MgNi3B2 (P6222) by DFT (r2SCAN) → V/N 9.8 Å³ per atom
Ca3Bi2Ti3O12 (Ia-3d, cubic) by DFT (r2SCAN) → V/N 14.1 Å³ per atom